Computed values

[HSE06 hybrid DFT] La6C2N in C2/m, (0 1 0) surface plane, slab thickness = 5.5 Å: calculated band gap = 0.0 eV
[DFT (PBEsol)] BaSrAu4 in P6/mmm, (11-20) surface plane, slab thickness = 7.1 Å: calculated band gap = 0.0 eV
[HSE12] SrHN in I4mm, (1 1 0) surface plane, slab thickness = 10.6 Å: calculated band gap = 2.2 eV
[BEEF-vdW] Cu2GaAsSe4 in I-42m, (1 0 0) surface plane, slab thickness = 14.2 Å: calculated band gap = 0.0 eV